Calculated properties

When the band of the bend of OH bonded to Si (the higher in wavenumber of 2 such; one mode per cell) at the reacting site after the step O-HfBr3* + NH3 → O-HfBr2(NH2)* + HBr (earlier: HfBr4 binds at O-H and loses Br as HBr) on α-cristobalite SiO2(101) with 4.9 single silanols per nm² (1.6 nm² cell) is calculated with HSE06-D3(BJ) (remark: such values missed their lab check in r2SCAN+rVV10; the product may have lower forms), the harmonic vibrational frequency is 1137 1/cm.